LAK ΔSCF on r²SCAN geometries run on a-InGaZnO4 at a low density of 5.53 g/cm³, Zn atom (neighbours O at 1.89, 1.97 and 2.02 Å; H at 1.65 Å; nearest metal Ga at 3.16 Å; 1.65 Å from the defect) at interstitial H (charge -1; as H on metal; nearest metals Zn at 1.7 Å, In at 1.9 Å, Ga at 3.1 Å, Ga at 3.4 Å and Zn at 3.4 Å) (remark: not checked against measurements; a learned potential made the glass; usually not the lowest form at this charge; without the cell's charged background, about 0.2 eV higher per unit of positive charge) finished: Zn 2p XPS binding energy shift vs. the mean over Zn atoms in the defect-free film = -0.25 eV